At the rev-vdW-DF2 level, the reaction Pt(MeCp)(CH3)3* → Pt(MeCp)(CH3)2* + CH3* on Si-terminated PtSi(011) (axes b < a < c) shows a TS Pt···C distance (bond cleavage) of 2.33 angstrom, a magnitude of the TS imaginary frequency with the slab atoms held fixed of 313 1/cm, a q<sub>Bader</sub>(ads) at the TS of -0.30 e and a zero-point energy contribution to the forward activation barrier of -0.06 eV.